DFT results

We ran MACE-MPA-0 (machine-learned potential) on La2GeI2 (space group R-3m, #166) (remark: doubtful: it includes the strain energy of another functional's geometry) and found that its formation energy is -1.40 eV per atom. When Hf3Ir2RhAl3 (space group P-62m) is calculated with MS-PBEl (remark: doubtful: it includes the strain energy of another functional's geometry), the formation energy is -0.95 eV per atom. We ran GGA-PBEsol on GaCd2NO2 (space group Cmc21, #36) and found that its formation energy is -0.90 eV per atom. When Rh2MnTi (space group P4/mmm, #123) is calculated with SevenNet-l3i5 (machine-learned potential), the formation energy is -0.62 eV per atom. When Cu4Co3 (space group R3, #146) is calculated with MACE-MPA-0 (machine-learned potential), the formation energy is 0.14 eV per atom. When PtTeSe4 (space group P-1, #2) is calculated with rVV10, the formation energy is -0.12 eV per atom. When AgMgBaGe2 (space group I-4m2, #119) is calculated with r²SCAN, the formation energy is -0.48 eV per atom. When Sn2Ni2Sb (space group P21/m, #11) is calculated with r²SCAN+rVV10 (remark: doubtful: it includes the strain energy of another functional's geometry), the formation energy is -0.09 eV per atom. We ran vdW-DF-cx on Ga2Ti6Se (space group Fm-3m, #225) (remark: doubtful: it includes the strain energy of another functional's geometry) and found that its formation energy is -0.33 eV per atom. We ran GGA-PBEsol on NaCeSe2 (space group R-3m) and found that its formation energy is -1.56 eV per atom. When GaInAu3Sb (space group P21/m, #11) is calculated with r²SCAN, the formation energy is -0.14 eV per atom. When Ag5K3F8 (space group Amm2, #38) is calculated with r²SCAN, the formation energy is -1.79 eV per atom. We ran GGA-PBEsol on Cd2ZnHgSe2Te2 (space group Cm) and found that its formation energy is -0.36 eV per atom. We ran SG4 on Ag4Pd2Ba (space group I4/mmm, #139) (remark: doubtful: it includes the strain energy of another functional's geometry) and found that its formation energy is -0.14 eV per atom. When IrTiGe (space group Pnma, #62) is calculated with GGA-PBEsol, the formation energy is -0.76 eV per atom. We ran GGA-PBEsol on Rh2HfY2 (space group P4/mbm, #127) and found that its formation energy is -0.65 eV per atom. When CaKClBr2 (space group Cmcm, #63) is calculated with r²SCAN+D3(BJ)-ATM (remark: doubtful: it includes the strain energy of another functional's geometry), the formation energy is -2.47 eV per atom. We ran GGA-PBEsol on SnInAu (space group P42/mmc, #131) and found that its formation energy is -0.21 eV per atom. We ran GGA-PBEsol on Au7AgHf (space group Fmm2, #42) and found that its formation energy is -0.18 eV per atom. We ran GGA-PBEsol on Sn2Au4SrBa3 (space group C2, #5) and found that its formation energy is -0.72 eV per atom. We ran mBEEF on Al8Sb3P5 (space group C2, #5) (remark: doubtful: it includes the strain energy of another functional's geometry) and found that its formation energy is -0.45 eV per atom. When Ti6Ga2C (space group Fm-3m) is calculated with GGA-PBEsol, the formation energy is -0.50 eV per atom. When BiMg2PO6 (space group Cmcm, #63) is calculated with MACE-MPA-0 (machine-learned potential), the formation energy is -2.46 eV per atom. When Ga3Al3SbP2As3 (space group Cm) is calculated with DFT-LDA, the formation energy is -0.38 eV per atom. When Cr2Mg2O7 (space group C2/m, #12) is calculated with r²SCAN, the formation energy is -2.33 eV per atom. We ran r²SCAN+SOC on a 2D form of ReMo2Se6 (space group Cm, #8) (1 layer) (remark: doubtful: it includes the strain energy of another functional's geometry) and found that its formation energy is -0.52 eV per atom. When SnSiN2 (space group Ima2) is calculated with DFT-LDA (remark: doubtful: it includes the strain energy of another functional's geometry), the formation energy is -0.74 eV per atom. We ran TM on TiPd2Sn (space group I4/mmm) (remark: doubtful: it includes the strain energy of another functional's geometry) and found that its formation energy is -0.69 eV per atom. We ran PET-MAD-S 1.6 (machine-learned potential) on SnAgY2 (space group P4/mmm, #123) and found that its formation energy is -0.59 eV per atom. We ran HSE on Nb2Hf3C3N2 (space group I4/mmm, #139) (remark: doubtful: it includes the strain energy of another functional's geometry) and found that its formation energy is -1.22 eV per atom. We ran MS1 on Pd4Pt4Fe (space group I4/mmm, #139) (remark: doubtful: it includes the strain energy of another functional's geometry) and found that its formation energy is -0.14 eV per atom. We ran HSE on AuRhLa3 (space group Cmcm, #63) (remark: doubtful: it includes the strain energy of another functional's geometry) and found that its formation energy is -0.73 eV per atom.